beta-silicon nitride, Ge at the N position (GeN), 3-fold Si-coordinated N site, mean distance 1.74 Å, total magnetic moment 1 μB for q = 0 and 0 μB for q = -1, metastable configuration for q = 0; HSE06 hybrid DFT (remark: one charge is never the lowest (negative U); it has rearranged away from the named sites; the carrier changes its orbital on the way; one vibration describes it poorly; such barriers missed their lab check, and real ones can be far lower); classical barrier for electron capture at charge state 0 (configuration-coordinate diagram) 1.51 eV; Eb (Marcus), electron capture, q = 0 0.91 eV
dissociation of adsorbed CH₃NH₂ into adsorbed CH₂NH₂ and H on Mo(111); harmonic transition-state theory on rev-vdW-DF2 (remark: this method missed its lab check on barriers); log10(k1/s⁻¹), forward step, T = 200 °C 6.1; log10(k1/s⁻¹), forward step, T = 300 °C 7.2; log10(k1/s⁻¹), forward step, T = 400 °C 8.0; log10 of the backward rate constant in site⁻¹ s⁻¹ at 300 °C and unit coverages 4.3; log10 of the reactive sticking probability at 300 °C 0.0
gaseous BH(OH2), name: aquahydridoboron; B2GP-PLYP-D3(BJ)//ωB97X-D3(BJ) (remark: not checked against measurements; a structure keeps a stray imaginary mode; the neutral has a lower form); VIE 6.99 eV; adiabatic ionization energy 6.46 eV
polar orthorhombic (Pca21) Hf0.5Zr0.5O2 with Ce on 6.25% of the cation sites, clamped to the polar phase's (001) plane at -1% biaxial strain, in its own lowest orientation, one quasi-random Hf15Zr15Ce2O64 cell; r²SCAN+rVV10 (remark: not checked against measurements); ΔE relative to the polar Pca2_1 film 0.0 meV per formula unit
layered hexagonal (held flat) GaN with Ca on 12.5% of the cation sites and compensating vacancies on 4.17% of the N sites, stress-free, one quasi-random Ga42Ca6N46 cell; DFT (PBEsol) (remark: not checked against measurements); cell parameter a 3.390 angstrom; c 4.675 angstrom
hydroxylated rutile SnO2(110), with 4.7 terminal OH and 4.7 bridging OH per nm², reaction O-H* + MoO2Cl2 → O-MoO2Cl* + HCl (first ligand exchange), 1.29 nm² cell; r²SCAN+rVV10 (remark: sensitive to the slab's thickness); Mo–O distance for the bond formed in the reaction, in the product 1.86 angstrom
silicon-I, complex of H at an interstitial site and Fe at an interstitial site (Hᵢ–Feᵢ), charge 0, spin 3/2, about Cs symmetry, nucleus: Si with 3 Si at 2.36 to 2.42 Å and 1 Fe at 2.44 Å, 2.44 Å from the atom with the most spin; DD-PBE0 on HSE06 geometries; ∫(ρ↑ − ρ↓) dV over the atom's Voronoi cell 0.128 electrons
clean W(110) surface, reaction MoCl5 → MoCl5* (between the inhibitors) at a full inhibitor layer of iodoethane (bound by EtI → C2H4* + I* + ½ H2; 2.7 per nm²), A = 1.48 nm², P = 10 Pa; transition-state theory on rev-vdW-DF2//r²SCAN+rVV10 (remark: not checked against measurements; from a constrained structure, not a true saddle; the adsorbed precursor is ionized, so this holds only at about one per cell; the inhibitors move aside, over an unknown barrier; the product can fall back, so it assumes a further step that takes 1 s; the top may be a constrained point on the way into the layer; with estimated vibrations); log10 of the net rate per site in s⁻¹ at 250 °C, ignoring competing reactions 4.1; log10 of the net rate per site in s⁻¹ at 400 °C, ignoring competing reactions 1.4; log10 of the net rate per site in s⁻¹ at 550 °C, ignoring competing reactions -1.5
initially bare Al(100), after adsorbing 25.1 F per nm², reaction 1/2 F2(g) → F(surface), 1.27 nm² cell; rev-vdW-DF2//r²SCAN+rVV10 (remark: r2SCAN+rVV10 missed its lab check; a rebuilt layer, which a real surface needn't reach); average reaction energy from zero to this coverage -4.73 eV; average reaction energy from 18.9 per nm² to this coverage -5.04 eV
the gas-phase dissociative electron attachment e⁻ + MnH2 → MnH⁻ + H; ωB97M-V//ωB97X-D3(BJ) (remark: not checked against measurements); thermodynamic energy threshold E_thr at 0 K 2.14 eV
alpha-alumina (#167), complex of Ga at the Al position and F at the O position (GaAl–FO), charge +1, atom: F with 3 Al at 1.92 to 2.18 Å and 1 Ga at 2.27 Å, part of the defect; r2SCAN meta-GGA; ground-state Bader charge of F -0.92 e
a-SiO₂ slab with 4.1 surface OH per nm², (cyclopentadienyl)tris(dimethylamido)hafnium adsorbed on a full inhibitor layer of trimethoxy(phenyl)silane (bound by SiPh(OMe)3 + H* → SiC8H11O2* + CH4O; 2.1 per nm²), less one molecule per cell,, A = 1.45 nm², P = 10 Pa; transition-state theory on rev-vdW-DF2//r²SCAN+rVV10 (remark: not checked against measurements; one patch of a glass that a learned potential made; the reference layer relaxed to a lower form; the slab has a lower form; with estimated vibrations); log10 of the fractional coverage of physisorbed or chemisorbed intact molecules in equilibrium with the gas at 250 °C, not counting reactions -6.5